{"compound": "Ru5Rh", "space_group": "Pmm2", "system": "+1% biaxial strain in the (001) plane", "method": "PET-OMat-S (machine-learned potential)", "energy relative to the unstrained cell [meV/atom]": 5.126, "mean in-plane stress, positive in tension [GPa]": 5.829}
{"compound": "GaAl3O6", "space_group": "R3", "method": "DFT (PBEsol)", "formation energy [eV per atom]": -2.85}